Computed values

trigonal HfPd2P2 in #164 | DFT-PBEsol | mean atomic volume: 16.0 Å³ per atom
tetragonal Zn4SSe2Te in #121, -3% uniaxial strain along [001] | DFT-PBEsol | mean atomic volume: 22.6 Å³ per atom
hexagonal Ca4N2ClI in #187, -1% uniaxial strain along [11-20] | DFT-r2SCAN | mean atomic volume: 20.7 Å³ per atom
TaMo4 in I4/m, +2.4% biaxial strain in the (001) plane | r2SCAN+SOC | mean atomic volume: 16.6 Å³ per atom
tetragonal BaCa3Se4 in #123, at 2 GPa | DFT (LDA) | mean atomic volume: 26.4 Å³ per atom
Ag2ZnI4 in I-4 | HISS+SOC | mean atomic volume: 36.4 Å³ per atom
trigonal zinc silicon nitride in #156, -0.75% uniaxial strain along [11-20] | MACE-MPA-0 (machine-learned potential) | mean atomic volume: 10.8 Å³ per atom
MAX-phase Zr2InN, -1.5% biaxial strain in the (0001) plane | PET-OMat-S (machine-learned potential) | mean atomic volume: 17.4 Å³ per atom